First-principles data

Task: estimate the rev-vdW-DF2 result for the SiH₂N(CH₃)₂–H bond-breaking step SiH₃N(CH₃)₂* → SiH₂N(CH₃)₂* + H* on Si-terminated CoSi₂(111) with 0.7 iPr-dad nm⁻² preadsorbed (1.49 nm² cell, iPr-dad: 1,4-diisopropyl-1,4-diazabutadiene) (remark: this method missed its lab check on clean surfaces' barriers; any barrier to entering the layer is left out; the saddle is mainly another motion than the bond's breaking).
Answer: TS energy vs. gas-phase reactant -0.41 eV

Q: What does HSE06 give for OH on S's site in free-standing monolayer WSSe (Janus 2H) (remark: not checked against measurements)?
A: The formation energy when neutral (from O2 gas, H2 gas and α-S) is 0.39 eV.